amorphous multicomponent oxide with In, Ga and Zn cations in a mole ratio of 1:3:6, O atom (of a hydroxyl; neighbours Ga at 1.93 Å (which has 5 O), Zn at 1.93 Å (4 O); H at 0.966 Å; 0.97 Å from the defect) at interstitial H (charge -1; as a hydroxyl; nearest metals Zn at 2.4 Å, Ga at 2.4 Å, Zn at 2.6 Å, Ga at 2.9 Å and Zn at 3.2 Å)
functional: DFT-r2SCAN
remark: not checked against measurements; a learned potential made the glass; it may ionize in a larger cell; metals trap two of the electrons, and in HSE06 such forms are almost never as stable as charge +1; without the cell's charged background, about 0.2 eV higher per unit of positive charge; with the core hole its sign may differ
initial-state O 1s core-level binding energy shift relative to the O average in the defect-free film: 0.38 eV
initial-state chemical shift of the O 1s XPS binding energy from the same atom's defect-free value: 0.63 eV

amorphous multicomponent oxide with In, Ga and Zn cations in a mole ratio of 2:2:1, O atom (bonded to 1 In and 2 Ga; 3.26 Å from the defect) at interstitial H (charge +1; as a hydroxyl; nearest metals Ga at 2.5 Å, In at 2.7 Å, Ga at 2.8 Å, Zn at 2.8 Å and In at 2.9 Å)
functional: DFT-r2SCAN
remark: not checked against measurements; a learned potential made the glass; without the cell's charged background, about 0.2 eV higher per unit of positive charge; with the core hole its sign may differ
initial-state O 1s core-level binding energy shift relative to the O average in the defect-free film: 0.31 eV
initial-state chemical shift of the O 1s XPS binding energy from the same atom's defect-free value: 0.07 eV

amorphous InGaZnO<sub>4</sub> with a low mass density of 5.24 g cm⁻³, O atom (bonded to 1 In, 1 Ga and 1 Zn; 3.69 Å from the defect) at an O vacancy (charge +2; the missing O was bonded to 1 Ga and 2 Zn; nearest metals Zn at 2.1 Å, Zn at 3.1 Å, Zn at 3.3 Å, Zn at 3.4 Å and In at 3.4 Å)
functional: DFT-r2SCAN
remark: not checked against measurements; a learned potential made the glass; includes a lasting rearrangement of the glass; without the cell's charged background, about 0.2 eV higher per unit of positive charge; with the core hole its sign may differ
initial-state O 1s core-level binding energy shift relative to the O average in the defect-free film: 0.47 eV
initial-state chemical shift of the O 1s XPS binding energy from the same atom's defect-free value: 0.10 eV

amorphous In-Zn oxide (In:Zn = 1:3), O atom (bonded to 1 In and 3 Zn; 3.39 Å from the defect) at interstitial H (charge -1; as a hydroxyl; nearest metals In at 2.4 Å, Zn at 2.5 Å, Zn at 2.6 Å, Zn at 2.8 Å and Zn at 2.9 Å)
functional: DFT-r2SCAN
remark: not checked against measurements; a learned potential made the glass; it may ionize in a larger cell; metals trap two of the electrons, and in HSE06 such forms are almost never as stable as charge +1; includes a lasting rearrangement of the glass; without the cell's charged background, about 0.2 eV higher per unit of positive charge; with the core hole its sign may differ
initial-state O 1s core-level binding energy shift relative to the O average in the defect-free film: 0.09 eV
initial-state chemical shift of the O 1s XPS binding energy from the same atom's defect-free value: -0.13 eV

amorphous multicomponent oxide with In, Ga and Zn cations in a mole ratio of 3:1:2, O atom (bonded to 1 In, 2 Ga and 1 Zn; to 1 In, 1 Ga and 1 Zn without the defect; 2.70 Å from the defect) at interstitial H (charge -1; as H on metal; nearest metals Zn at 1.7 Å, Zn at 1.7 Å, In at 3.0 Å, In at 3.2 Å and Ga at 3.3 Å)
functional: DFT-r2SCAN
remark: not checked against measurements; a learned potential made the glass; the structure isn't a minimum in HSE06; usually not the lowest form at this charge; includes a lasting rearrangement of the glass; without the cell's charged background, about 0.2 eV higher per unit of positive charge; with the core hole its sign may differ
initial-state O 1s core-level binding energy shift relative to the O average in the defect-free film: -0.13 eV
initial-state chemical shift of the O 1s XPS binding energy from the same atom's defect-free value: 0.06 eV

amorphous In-Ga oxide (In:Ga = 1:5), O atom (bonded to 3 Ga; 2.70 Å from the defect) at an O vacancy holding one H (charge +1; as H on metal; the missing O was bonded to 3 Ga; nearest metals Ga at 1.8 Å, Ga at 1.8 Å, Ga at 2.2 Å, Ga at 3.5 Å and Ga at 3.9 Å)
functional: DFT-r2SCAN
remark: not checked against measurements; a learned potential made the glass; without the cell's charged background, about 0.2 eV higher per unit of positive charge; with the core hole its sign may differ
initial-state O 1s core-level binding energy shift relative to the O average in the defect-free film: 0.14 eV
initial-state chemical shift of the O 1s XPS binding energy from the same atom's defect-free value: 0.36 eV

amorphous gallium zinc oxide with an atomic Ga:Zn ratio of 1:2, O atom (of a hydroxyl; neighbours Zn at 1.98 Å (which has 3 O), Zn at 2.05 Å (5 O), Ga at 2.26 Å (4 O); H at 1.033 Å; 1.03 Å from the defect) at interstitial H (charge -1; as a hydroxyl; nearest metals Zn at 2.3 Å, Zn at 2.4 Å, Ga at 2.6 Å, Ga at 2.6 Å and Ga at 2.9 Å)
functional: DFT-r2SCAN
remark: not checked against measurements; a learned potential made the glass; metals trap two of the electrons, and in HSE06 such forms are almost never as stable as charge +1; without the cell's charged background, about 0.2 eV higher per unit of positive charge; with the core hole its sign may differ
initial-state O 1s core-level binding energy shift relative to the O average in the defect-free film: -0.20 eV
initial-state chemical shift of the O 1s XPS binding energy from the same atom's defect-free value: -0.09 eV

amorphous multicomponent oxide with In, Ga and Zn cations in a mole ratio of 1:1:2, O atom (bonded to 2 In and 1 Zn; 3.00 Å from the defect) at an O vacancy (charge 0; the missing O was bonded to 1 In and 2 Zn; nearest metals In at 1.8 Å, Zn at 1.8 Å, Zn at 2.2 Å, Zn at 2.8 Å and In at 3.4 Å)
functional: DFT-r2SCAN
remark: not checked against measurements; a learned potential made the glass; with the core hole its sign may differ
initial-state O 1s core-level binding energy shift relative to the O average in the defect-free film: -0.56 eV
initial-state chemical shift of the O 1s XPS binding energy from the same atom's defect-free value: -0.13 eV